formula; symmetry; system; observed; functional; result
CaO₃Sr₂; #164; -; -; SevenNet-0 (machine-learned potential); lowest ω_opt(Γ) (< 0 if imaginary) 91.48 1/cm
zinc blende mercury selenide; #216; biaxially strained by -1.2% in the (111) plane; -; PBE; lowest ω_opt(Γ) (< 0 if imaginary) 113.4 1/cm
InLi₂Sb; #123; -; -; PBE+D3(BJ); lowest ω_opt(Γ) (< 0 if imaginary) 71.72 1/cm
MnFePt6; P4/mmm; -; -; MACE-MPA-0 (machine-learned potential); lowest ω_opt(Γ) (< 0 if imaginary) 79.19 1/cm
SnSiO4; P321; -; -; MACE-MPA-0 (machine-learned potential); lowest ω_opt(Γ) (< 0 if imaginary) -86.21 1/cm
PbCl2-type calcium fluoride; -; -; "CaF2 (Fm-3m): electronic permittivity = 2.04; CaF2 (phase not stated): refractive index = 1.434 (polycrystal, at 587.6 nm, hot-pressed, Irtran 3)"; PBE; "lowest ω_opt(Γ) (< 0 if imaginary) 81.64 1/cm; ε_∞ (isotropic average) 2.401; n_avg (long-wavelength limit, mean over directions) 1.550"
calcium hydride fluoride (CaHF); #216; -; -; PBEsol; "lowest ω_opt(Γ) (< 0 if imaginary) 262.5 1/cm; ε_∞ (isotropic average) 2.931; n_avg (long-wavelength limit, mean over directions) 1.712; linear birefringence (e-ray index minus o-ray index) 0.000"
BaPbZr2O6; Pmm2; -; -; SevenNet-0 (machine-learned potential); lowest ω_opt(Γ) (< 0 if imaginary) -78.66 1/cm
Ge₂O₆Sn; #15; -; -; PET-MAD-S 1.6 (machine-learned potential); lowest ω_opt(Γ) (< 0 if imaginary) 87.40 1/cm
S₃SeSnTi; #156; biaxially strained by +2.4% in the (0001) plane; -; PBE+D3(BJ); lowest ω_opt(Γ) (< 0 if imaginary) 31.57 1/cm
zirconia (ZrO₂); #141; at the lattice parameters of TiO₂; -; PBE; lowest ω_opt(Γ) (< 0 if imaginary) -197.2 1/cm
AlB2-type scandium diboride; -; under uniaxial strain of +1% in the [112̄0] direction; -; PBEsol; lowest ω_opt(Γ) (< 0 if imaginary) 422.4 1/cm
Ba2ZrTiO6; Amm2; +2% biaxial strain in the (100) plane, other dimensions held; -; rigid-ion Morse (force field); lowest ω_opt(Γ) (< 0 if imaginary) 42.45 1/cm
GeSi3; P2/m; +1% uniaxial strain along [100], other dimensions held; -; GFN1-xTB (tight binding); lowest ω_opt(Γ) (< 0 if imaginary) 69.23 1/cm
As₄CaMgZn₄; #10; biaxially strained by -1.2% in the (001) plane; -; PBEsol; lowest ω_opt(Γ) (< 0 if imaginary) 62.59 1/cm
lithium indium telluride (LiInTe₂); #156; biaxially strained by +0.75% in the (0001) plane; -; PBE; lowest ω_opt(Γ) (< 0 if imaginary) 29.86 1/cm
GaInN₂; #160; -; -; GFN1-xTB (tight binding); lowest ω_opt(Γ) (< 0 if imaginary) 77.29 1/cm
Fe₂GaInO₆; #164; -; -; MACE-MPA-0 (machine-learned potential); lowest ω_opt(Γ) (< 0 if imaginary) 65.88 1/cm
Cu₂GeO₆Sn; #146; -; -; MACE-MPA-0 (machine-learned potential); lowest ω_opt(Γ) (< 0 if imaginary) 92.54 1/cm
Li₆O₄Zn; #137; biaxially strained by +0.5% in the (001) plane; -; PET-OMAD-S (machine-learned potential); lowest ω_opt(Γ) (< 0 if imaginary) 132.5 1/cm
NbP₂Ta; #44; -; -; SevenNet-0 (machine-learned potential); lowest ω_opt(Γ) (< 0 if imaginary) 109.8 1/cm
Al₃C₃Sc; #194; uniaxially strained by +1% along [0001], zero transverse strain; -; CHGNet 0.3.0 (machine-learned potential); lowest ω_opt(Γ) (< 0 if imaginary) -99.69 1/cm
HfN₂Zr; #123; -; -; vdW-DF; lowest ω_opt(Γ) (< 0 if imaginary) 162.9 1/cm
InN₄ScY₂; #12; under uniaxial strain of -1.2% in the [001] direction; -; PBEsol; "lowest ω_opt(Γ) (< 0 if imaginary) 107.5 1/cm; ε_∞ (isotropic average) 9.482"
silicon carbide (SiC); #156; -; SiC (phase not stated): electronic permittivity = 6.7 (table mostly at 300 K); PBE; "lowest ω_opt(Γ) (< 0 if imaginary) 164.7 1/cm; ε_∞ (isotropic average) 7.081"
GaO₄V₂; #227; -; -; SevenNet-l3i5 (machine-learned potential); lowest ω_opt(Γ) (< 0 if imaginary) 88.37 1/cm
GeSi; #51; -; -; GFN1-xTB (tight binding); lowest ω_opt(Γ) (< 0 if imaginary) 82.79 1/cm
Si₃Sn; #115; biaxially strained by +1.6% in the (001) plane; -; GFN1-xTB (tight binding); lowest ω_opt(Γ) (< 0 if imaginary) 75.81 1/cm
AlGa₂N₃; #119; -; -; PBEsol; lowest ω_opt(Γ) (< 0 if imaginary) 172.4 1/cm
Al₂C₃N₃Zr₈; #164; -; -; MACE-MPA-0 (machine-learned potential); lowest ω_opt(Γ) (< 0 if imaginary) 44.30 1/cm
As₂Se₄Sn; #119; -; -; PET-OMat-S (machine-learned potential); lowest ω_opt(Γ) (< 0 if imaginary) -147.9 1/cm
lithium bismuthate (LiBiO₃); #167; -; -; SevenNet-0+D3(BJ) (machine-learned potential); lowest ω_opt(Γ) (< 0 if imaginary) -182.2 1/cm